Calculated properties

According to r2SCAN+U, CsK2UF6 [R3] has an effective mass of electrons of 0.61 m_0.

At the r2SCAN+rVV10 level, UCoTlSe₃ [#63] shows an effective mass of electrons of 3.10 m_0.

At the r2SCAN+U level, Zn2FeTa2O8 [C2/c] shows an effective mass of electrons of 4.20 m_0.

According to r2SCAN+rVV10, (NH₄)₂Nd₂(CO₃)(C₂O₄)₃·2H₂O [#2] has an effective mass of electrons of 6.70 m_0.

According to r2SCAN, smithsonite (ZnCO₃) [#167] has an effective mass of electrons of 0.71 m_0.

According to r2SCAN+rVV10, C10H12Br10S8 [P-1] has an effective mass of electrons of 1.00 m_0.

At the r2SCAN+rVV10 level, AlAsSe₄ [#15] shows an effective mass of electrons of 0.73 m_0.

According to r2SCAN, NbTiInO₆ [#163] has an effective mass of electrons of 1.00 m_0.

According to r2SCAN+U, MoZnBaF₇ [#14] has an effective mass of electrons of 0.61 m_0.

According to r2SCAN+rVV10, RbAs₂S₄ [#2] has an effective mass of electrons of 0.87 m_0.

According to r2SCAN, IrCaSr₂O₆ [#225] has an effective mass of electrons of 0.85 m_0.

According to r2SCAN+rVV10, C₆H₁₆Cl₂P₂Sn [#2] has an effective mass of electrons of 1.60 m_0.